First-principles data

gadolinium oxytelluride [I4/mmm] was studied in DFT-r2SCAN, where its crystallographic density Dx equals 7.95 g/cm^3, its energy above the convex hull of competing phases equals -146 meV per atom and its E_coh per atom equals 6.39 eV per atom. Experimentally, RuO2 (tetragonal, P42/mnm) has a work function of 5.2 eV. Within DFT-r2SCAN, a (101)-oriented ruthenium dioxide surface [P4_2/mnm] is found to have a work function of 5.31 eV. Sr6CdZr(BO3)6 [R-3] was studied in DFT-r2SCAN, where its crystallographic density Dx equals 4.45 g/cm^3, its energy above the convex hull of competing phases equals 0 meV per atom and its E_coh per atom equals 6.30 eV per atom. Within r2SCAN+rVV10, TeSe [P1] is found to have a net spin moment of 0.00 Bohr magnetons per atom. Within r2SCAN+rVV10, Reuss's bound at 300 K, CsDyCdTe3 [Cmcm] is found to have a KR (300 K, r2SCAN+rVV10) of 19.0 GPa. BaAu2GeSe4 [I222] was studied in DFT-HSE06, where its computed smallest direct gap equals 1.04 eV and its computed band gap including spin-orbit coupling equals 1.02 eV. Measurements on Ga2Sn2S5 (orthorhombic) find a band gap of 2.02 eV. Ga2Sn2S5 [Pna21] was studied in DD-r2SCANH with spin-orbit coupling, where its computed E_gap equals 2.55 eV. Within DFT-r2SCAN, a (001)-oriented Sr3MgZn3 surface [Imm2] is found to have a specific surface energy of 0.38 J/m2. Within DFT-r2SCAN, Ag5Au5Zn2 [C2/m] is found to have a bulk elastic modulus of 121 GPa. Within DFT-r2SCAN, alpha-sodium metavanadate is found to have a r2SCAN electronic dielectric constant of 3.17. CaW2O6 [Pnma] (no spin) was studied in r2SCANh, where its crystallographic density Dx equals 7.45 g/cm^3. Within r2SCAN, harmonic, vanadium aluminum carbide MAX phase [P6_3/mmc] is found to have a highest lattice vibrational frequency from the r2SCAN meta-GGA of 726 cm⁻¹, a min. cell-doubling phonon freq. (r2SCAN, imaginary as negative) of 69 cm⁻¹, a band-edge frequency ratio f_upper/f_lower of the first phononic bandgap calculated with r2SCAN (1 if no gap exists) of 1.61 and a harmonic vibrational heat capacity per unit volume at 298 K calculated with r2SCAN of 2.644 MJ/(m³·K). Within DFT-r2SCAN, IrCuB [Fdd2] is found to have a shear modulus of 72 GPa and a Young's modulus E of 193 GPa. Within DFT-r2SCAN, the (100) surface of Sc8C2N3 [C2/m] is found to have a specific surface energy of 0.93 J/m2. Zn3BeS4 [I-42m] was studied in r2SCAN, harmonic, where its lowest Γ-point optical phonon frequency (r2SCAN, negative if imaginary) equals 105 cm⁻¹, its largest vibrational wavenumber at the Brillouin-zone centre (r2SCAN, LO shift omitted) equals 515 cm⁻¹, its min. cell-doubling phonon freq. (r2SCAN, imaginary as negative) equals 78 cm⁻¹, its r2SCAN imaginary soft-mode frequency (most negative value, 0 if none) equals 0 cm⁻¹, its highest lattice vibrational frequency from the r2SCAN meta-GGA equals 551 cm⁻¹ and its mean vibrational frequency from the r²SCAN functional equals 258 cm⁻¹. YNiC2 [Amm2] was studied in DFT-PBEsol, where its frequency of the softest optical mode at the Brillouin-zone center equals 200 cm⁻¹, its highest Γ-point phonon frequency without LO–TO splitting equals 1357 cm⁻¹ and its vibrational frequency of yttrium moving in phase with its own copies equals 151 cm⁻¹. Within DFT-r2SCAN, MnAl3 [I4/mmm] is found to have a maximum local magnetic moment of 2.90 μB, a net magnetization of 0.00 T, an absolute value of the spin polarization at EF of 0.00 % and a FM stabilisation energy against the most favourable competing order of -39 meV per magnetic atom. Within DFT-r2SCAN, a (10-17)-oriented Fe5Co2 surface [R-3m] is found to have a specific surface energy of 2.68 J/m2. Within DFT-r2SCAN, a (010)-oriented Ba5SnI5 surface [C2/m] is found to have a specific surface energy of 0.23 J/m2. Within DFT-r2SCAN, Heusler Co2TiSi is found to have a ratio of the second-largest to the largest principal plasma energy of 1, an integrated solar absorptance A_sol of an optically flat surface of 55 %, a visible light transmittance of a film 10 nm thick of 25 %, a −ε1/ε2 at 633 nm of 0.00, a reflectance R at λ = 633 nm of 43 % and a difference in %R between polarizations (λ = 633 nm) of 0 points. Sc3Si5 [P-62m] was studied in r2SCAN with the coupling to phonons, where its electronic heat capacity coefficient calculated with r2SCAN, after any correction for spin-orbit interaction equals 12.19 mJ/(mol K²). Within r2SCAN+rVV10, the (100) surface of Ca3PbTi4O12 [Pm] is found to have a specific surface energy of 1.28 J/m2. The (112) surface of D022 VNi3 [I4/mmm] (no spin) was studied in DFT-r2SCAN, where its specific surface energy equals 2.55 J/m2. a (0001)-oriented In2Bi surface [P6_3/mmc] was studied in r2SCAN+rVV10, where its work function equals 4.09 eV.